| formula | system | method | remark | isotropic O-17 hyperfine coupling of the atom with the most spin (charge state +1) [MHz] |
|---|---|---|---|---|
| C_Si near the interface of SiO2 with the polar (0001) and (000-1) faces of 4H-SiC | 5.2 Å into the amorphous SiO2 from interface 2, the C face, (000-1), of 4H-SiC against SiO2, at a site bonded to 4 O | HSE06 | one site in one model; this method missed its lab check | -37.6 |